Simulation summary

Calculations on CH3C(CH3)OH/W(110) with rev-vdW-DF2 yield a minimum adsorbate–surface C–W distance of 2.27 angstrom, a minimum adsorbate–surface O–W distance of 2.18 angstrom, a C–C bond length in the adsorbate of 1.52 angstrom and a carbon–oxygen bond length in the adsorbate of 1.53 angstrom.